Formula	Space group	Theory	Result
tetragonal AlV3	No. 87	r2SCAN	largest atomic moment 1.87 μB; magnetisation 0.00 T; lead of parallel spins over the best other order -162.4 meV per magnetic atom
tetragonal Sc2O6S	No. 81	r2SCAN	volume 11.5 Å³/atom
FeTiSiO5	Cc	r²SCAN+U	magnetic moment 0.00 μB/atom
monoclinic Mn4Li3O8	No. 12	r²SCAN+U	volume 9.6 Å³/atom
trigonal ZrSeS	No. 156	r2SCAN	magnetic moment 0.00 μB/atom
hexagonal GaPd3	No. 194	PBE	density 10.68 g/cm³; energy above competing phases 50 meV/atom; cohesive energy 3.88 eV/atom; states at Fermi level 0.85 per eV per atom
tetragonal Na2BF5	No. 121	r2SCAN	magnetic moment 0.00 μB/atom
orthorhombic ZrSi2S6	No. 21	optB86b-vdW	density 2.48 g/cm³; energy above competing phases 160 meV/atom